First-principles data

formula & theory & remark & ΔE_ads (negative for stable adsorption) [eV] & E_f (vs. HF(g), H2(g)) [eV] \\
\hline
atomic F on Cu(111) & rev-vdW-DF2 & this method missed its lab check & -4.07 & -0.18 \\